Ga5N4Sb in Imm2, no. 44 | DFT (r2SCAN) | lowest zone-center optical phonon frequency (negative if imaginary): 44.30 cm-1
ordered RbGaSe0.5Te1.5 in C2, no. 5 | DFT (r2SCAN) | lowest zone-center optical phonon frequency (negative if imaginary): 31.91 cm-1 | mean electronic dielectric constant ε∞: 5.754 | n_avg (long-wavelength limit, mean over directions): 2.399
1T-titanium(IV) telluride, keeping the TaTe2 lattice | rVV10 | lowest zone-center optical phonon frequency (negative if imaginary): 92.50 cm-1
Y2OSeF2 in R-3m, no. 166 | DFT (PBEsol) | lowest zone-center optical phonon frequency (negative if imaginary): 70.51 cm-1 | mean electronic dielectric constant ε∞: 4.992 | n_avg (long-wavelength limit, mean over directions): 2.234 | refractive index difference ne − no: -0.083
WPt2Cu in P4/mmm | PET-OMAD-S (machine-learned potential) | lowest zone-center optical phonon frequency (negative if imaginary): 98.22 cm-1
ordered Ta0.5Nb0.5Pd in P4/mmm, no. 123 | DFT (r2SCAN) | lowest zone-center optical phonon frequency (negative if imaginary): 98.18 cm-1
PbMg2SeTe2 in Cm, no. 8 | DFT (PBEsol) | lowest zone-center optical phonon frequency (negative if imaginary): 27.60 cm-1 | mean electronic dielectric constant ε∞: 6.827 | n_avg (long-wavelength limit, mean over directions): 2.613
hexagonal delafossite ScCuO2, pressure: 7.5 GPa | DFT (PBEsol) | lowest zone-center optical phonon frequency (negative if imaginary): 36.13 cm-1